Computed values

Y8PdS3 [P63mc]; r2SCAN+rVV10; average Y Bader charge: 1.07 e; average Pd Bader charge: -2.88 e; average S Bader charge: -1.83 e
ZrTiCSe [P63mc]; r²SCAN; average Zr Bader charge: 1.75 e; average Ti Bader charge: 1.61 e; average C Bader charge: -2.13 e; average Se Bader charge: -1.24 e